Simulation summary

Formula	Symmetry	Functional	Cd 4d electron count per atom (filled states)	Occupied Cd 4d band centre relative to the VBM [eV]	O 2p electron count per atom (filled states)	Occupied O 2p band centre relative to the VBM [eV]
hexagonal CdO	P63/mmc	DFT-r2SCAN	9.9	-6.61	5.3	-2.05